Calculated properties

At the r²SCAN, against HSE06's band edges level, a N dopant on an O site in UO2Cl2 (Pnma) shows a donor ionization energy ΔED from the conduction band edge of 2.49 eV, a dopant acceptor level above the VBM of 1.08 eV and a depth ΔE of the deepest defect level from the closer of Ec and Ev of 1.08 eV.